Calculated properties

Crystal; Method; Remark; Adsorption energy referenced to the isolated gas-phase atom (negative if bound) [eV]
single Zn adatom on 1 ML pseudomorphic Zn/Cu(100); RPBE; "the same calculation in r2SCAN+rVV10 missed its lab check on metal adatoms; the added element's arrangement is assumed"; -0.294
single Cu atom adsorbed on the Co(0001) surface at 1/4 ML N coverage; r2SCAN+rVV10; "this method missed its lab check on metal adatoms; the added element's arrangement is assumed"; -3.254
single Co adatom on Ru(0001) with 0.25 ML Sn substituted into the top layer; PBEsol; "the same calculation in r2SCAN+rVV10 missed its lab check on metal adatoms; the added element's arrangement is assumed"; -4.451
lone manganese adatom on monolayer MoS2; r2SCAN+rVV10; "this method missed its lab check on metal adatoms; functionals disagree on its spin"; -1.050
single ruthenium atom on the (100) face of rhodium; PBEsol; "the same calculation in r2SCAN+rVV10 missed its lab check on metal adatoms; functionals disagree on its spin"; -6.207
a single Ru adatom on Ta(110) with Cr in a quarter of its top layer; r2SCAN+rVV10; "this method missed its lab check on metal adatoms; the program warned about an electronic state; the added element's arrangement is assumed"; -6.693
single Si adatom on bare C54-TiSi2(001); r2SCAN+rVV10; "not checked against measurements; the thin slab distorts; the surface is metastable, as it has a lower form"; -5.288
single Pt adatom on 1 ML pseudomorphic Pt/W(110); r2SCAN+rVV10; "this method missed its lab check on metal adatoms; the added element's arrangement is assumed"; -4.870
a single Mo adatom on Mo(110), with half a layer of O in threefold hollows (2×1); RPBE; "the same calculation in r2SCAN+rVV10 missed its lab check on metal adatoms; a lower site may have been missed; the adatom is metastable, as it's lower once it enters or rearranges the surface"; -3.316
single molybdenum adatom on the chlorine-terminated (111) surface of silicon (one chlorine atom per top-layer atom); r2SCAN+rVV10; this method missed its lab check on metal adatoms; -3.173
a single Ti adatom on Ti(0001); RPBE; the same calculation in r2SCAN+rVV10 missed its lab check on metal adatoms; -4.108
one titanium atom adsorbed on a graphene sheet; rev-vdW-DF2; the same calculation in r2SCAN+rVV10 missed its lab check on metal adatoms; -1.779
single Ga atom adsorbed on clean GaN(10-10); rev-vdW-DF2; the same calculation in r2SCAN+rVV10 missed its lab check on metal adatoms; -2.325
single antimony atom on the (111) face of silver; RPBE; not checked against measurements; -2.042
lone silver adatom on monolayer WSe2; rev-vdW-DF2; the same calculation in r2SCAN+rVV10 missed its lab check on metal adatoms; -0.588
single Au adatom on θ-TaN(0001), with a full layer of NH in the places of the next N; rev-vdW-DF2; "the same calculation in r2SCAN+rVV10 missed its lab check on metal adatoms; an idealized termination"; -1.263
single ruthenium atom on the (0001) face of hafnium; RPBE; "the same calculation in r2SCAN+rVV10 missed its lab check on metal adatoms; the slab's magnetism may be an artefact"; -6.224
Cu/Ir(111) (single adatom, 3% biaxial compression); PBEsol; the same calculation in r2SCAN+rVV10 missed its lab check on metal adatoms; -3.484
a single Ag adatom on Pd(100); RPBE; "the same calculation in r2SCAN+rVV10 missed its lab check on metal adatoms; the slab's magnetism may be an artefact"; -2.138
adsorbed Ru monomer on TiN(111) with a full NH overlayer that continues the N sublattice; r2SCAN+rVV10; "this method missed its lab check on metal adatoms; the adatom is metastable, as it's lower once it enters or rearranges the surface; it has partly or wholly broken a bond of the surface; an idealized termination"; -3.678
a single Zn adatom on bare α-quartz SiO2(0001), closed by siloxane bridges; PBEsol; the same calculation in r2SCAN+rVV10 missed its lab check on metal adatoms; -0.020
adsorbed C monomer on the clean (001) surface of beta-Mo2N; r2SCAN+rVV10; "not checked against measurements; the slab's magnetism may be an artefact"; -8.024